Compound & Space group & System & Method & Remark & Electron affinity (EA) [eV] & expt. \\
\hline
w-BN & P63mc & (10-10) surface, 19.9 Å film & HSE06@PBE & - & 1.99 & BN (cubic, F-43m): electron affinity -0.3 eV \\
Ga₂SeS & P3m1 & nanosheet, 1L & RPBE+D3 & doubtful & 3.78 & - \\